Simulation summary

At the r2SCAN meta-GGA level, TiSe (P-6m2) shows an a-axis lattice constant of 3.418 angstrom, a lattice parameter c of 3.380 angstrom, a ρ of 6.159 g/cm3 and a ⟨d_NN⟩ of 2.598 angstrom.
According to DFT (PBEsol), Mg2Cd2STe3 (Pmm2, no. 25) has a lowest q = 0 optical phonon frequency ν_opt (minus sign if imaginary) of 35.46 cm⁻¹.
At the rVV10 level, Ge2Sn3S7Se3 (P3m1) shows an elastic modulus C44 of 8.46 GPa and a Poisson's ratio (Hill) of 0.294.
According to optB88-vdW, Ca2Sn3O8 (C2/m, no. 12) (uniaxially strained by +1% along [010]) has a strain energy per atom of 0.671 meV/atom and a uniaxial stress (tension positive) of 1.499 GPa.
At the HSE06 hybrid DFT level, CaIr2As2 (I4/mmm, no. 139) shows a formation energy of -0.7 eV/atom.
At the MS2 level, SrBaPCl (P3m1, no. 156) shows an atomic volume of 36 Å³/atom.
At the HSE06+D3(BJ) level, Ti3Se5Te (P3m1) (remark: doubtful: it includes the strain energy of another functional's geometry) shows a formation energy of -1.2 eV/atom.
According to PET-OMAD-S (machine-learned potential), InAl2P2N (Imm2, no. 44) has a Debye temperature (elastic) of 443.9 K.